First-principles data

r2SCAN+rVV10 predicts that In(TeO₃)Cl (P2₁/c, monoclinic) (T = 600 K) has a median free path (heat carriers) of 27 nm, a median speed (heat carriers) of 2.5 km/s and a median lifetime (heat carriers) of 8.8 ps.
r2SCAN+rVV10 gives HfSeS (P3m1, trigonal) (T = 600 K) a median free path (heat carriers) of 33 nm, a median speed (heat carriers) of 2.8 km/s and a median lifetime (heat carriers) of 11 ps.
r2SCAN+rVV10 gives MoSeS (P3̄m1, trigonal) (T = 300 K) a median free path (heat carriers) of 130 nm, a median speed (heat carriers) of 3.2 km/s and a median lifetime (heat carriers) of 31 ps.
DFT-r2SCAN gives KNa₃WO₅ (C2/m, monoclinic) (T = 300 K) a median free path (heat carriers) of 14 nm, a median speed (heat carriers) of 2.3 km/s and a median lifetime (heat carriers) of 5.5 ps.
DFT-r2SCAN predicts that Ga3AlP4 (I-42m) (at 300 K) has a median free path (heat carriers) of 790 nm, a median speed (heat carriers) of 3.4 km/s and a median lifetime (heat carriers) of 220 ps.
r2SCAN+rVV10 gives MgGa₂Te₄ (I4̄, tetragonal) (T = 300 K) a median free path (heat carriers) of 78 nm, a median speed (heat carriers) of 1.6 km/s and a median lifetime (heat carriers) of 40 ps.
DFT-r2SCAN gives K₂SrZn₂O₄ (C2/m, monoclinic) (T = 300 K) a median free path (heat carriers) of 19 nm, a median speed (heat carriers) of 2.7 km/s and a median lifetime (heat carriers) of 6.8 ps.
r2SCAN+U+rVV10 predicts that MoSeCl3 (C2/c) (at 300 K) has a median free path (heat carriers) of 20 nm, a median speed (heat carriers) of 1.8 km/s and a median lifetime (heat carriers) of 11 ps.
DFT-r2SCAN predicts that BaSc₂S₄ (Pnma, orthorhombic) (T = 300 K) has a median free path (heat carriers) of 31 nm, a median speed (heat carriers) of 2.8 km/s and a median lifetime (heat carriers) of 10 ps.
DFT-r2SCAN predicts that Nd₃MnAlS₇ (P6₃, hexagonal) (T = 600 K) has a median free path (heat carriers) of 25 nm, a median speed (heat carriers) of 2.5 km/s and a median lifetime (heat carriers) of 6.9 ps.
DFT-r2SCAN gives CrAsTe (Pca2₁, orthorhombic) (T = 300 K) a median free path (heat carriers) of 130 nm, a median speed (heat carriers) of 2.4 km/s and a median lifetime (heat carriers) of 49 ps.
DFT-r2SCAN gives Sr₂Ag(PO₄)₂ (C2/m, monoclinic) (T = 600 K) a median free path (heat carriers) of 5.7 nm, a median speed (heat carriers) of 2.6 km/s and a median lifetime (heat carriers) of 2.1 ps.
r2SCAN+U gives Mg₂NiO₄ (Imma, orthorhombic) (T = 600 K) a median free path (heat carriers) of 35 nm, a median speed (heat carriers) of 4.6 km/s and a median lifetime (heat carriers) of 7.1 ps.
DFT-r2SCAN predicts that PdSeO₃ (Pnma, orthorhombic) (T = 300 K) has a median free path (heat carriers) of 36 nm, a median speed (heat carriers) of 2.4 km/s and a median lifetime (heat carriers) of 14 ps.
r2SCAN+rVV10 predicts that BaYAgSe₃ (Cmcm, orthorhombic) (T = 300 K) has a median free path (heat carriers) of 22 nm, a median speed (heat carriers) of 1.9 km/s and a median lifetime (heat carriers) of 12 ps.
DFT-r2SCAN gives BaCu2O3 (Cmmm) (at 300 K) a median free path (heat carriers) of 21 nm, a median speed (heat carriers) of 2.9 km/s and a median lifetime (heat carriers) of 8.1 ps.
DFT-r2SCAN predicts that YAlO2S (P4mm) (at 300 K) has a median free path (heat carriers) of 70 nm, a median speed (heat carriers) of 3.7 km/s and a median lifetime (heat carriers) of 16 ps.
r2SCAN+U gives PdF2-type CoF₂ (T = 600 K) a median free path (heat carriers) of 5.1 nm, a median speed (heat carriers) of 2.9 km/s and a median lifetime (heat carriers) of 1.6 ps.
DFT-r2SCAN gives scheelite-type LuVO₄ (I4₁/a, tetragonal) (T = 600 K) a median free path (heat carriers) of 15 nm, a median speed (heat carriers) of 2.9 km/s and a median lifetime (heat carriers) of 3.8 ps.
DFT-r2SCAN predicts that SrLu₂O₄ (Fd3̄m, cubic) (T = 600 K) has a median free path (heat carriers) of 56 nm, a median speed (heat carriers) of 2.5 km/s and a median lifetime (heat carriers) of 20 ps.
r2SCAN+rVV10 predicts that GeSeS (Pmm2, orthorhombic) (T = 300 K) has a median free path (heat carriers) of 37 nm, a median speed (heat carriers) of 3.6 km/s and a median lifetime (heat carriers) of 11 ps.
DFT-r2SCAN predicts that Sr2LaCu2GaO7 (Ima2) (at 600 K) has a median free path (heat carriers) of 5.1 nm, a median speed (heat carriers) of 2.6 km/s and a median lifetime (heat carriers) of 2.3 ps.
r2SCAN+rVV10 gives K₅CuSb₂ (R3̄m, rhombohedral) (T = 300 K) a median free path (heat carriers) of 4.7 nm, a median speed (heat carriers) of 1.8 km/s and a median lifetime (heat carriers) of 2.4 ps.
DFT-r2SCAN predicts that InF₃ (R3̄c, rhombohedral) (T = 300 K) has a median free path (heat carriers) of 15 nm, a median speed (heat carriers) of 2.7 km/s and a median lifetime (heat carriers) of 5.3 ps.